{"formula": "4H-SiC", "sg": "P63mc", "case": "interstitial Ru, 4H polytype, charge -1, spin 1/2, about C1 symmetry, nucleus: C with 4 Si at 1.80 to 2.02 Å and 1 Ru at 2.17 Å, 2.17 Å from the atom with the most spin", "xc": "DD-PBE0 on HSE06 geometries", "¹³C Fermi contact term a [MHz]": 1.87, "dipolar part of the ¹³C hyperfine interaction, (A∥ − A_iso)/2 [MHz]": 4.14, "atomic spin population (Voronoi partitioning) [electrons]": 0.043}
{"formula": "diamond (C)", "case": "B substitutional paired with an Al substitutional, charge +1, spin 1/2, about Cs symmetry, nucleus: C with 4 C at 1.53 to 1.55 Å, 2.37 Å from the atom with the most spin", "xc": "r2SCAN on HSE06 geometries", "remark": "probably depends on the cell's size; in a test radical the isotropic part was over 25% off the all-electron value", "¹³C Fermi contact term a [MHz]": 10.6, "dipolar part of the ¹³C hyperfine interaction, (A∥ − A_iso)/2 [MHz]": 4.06}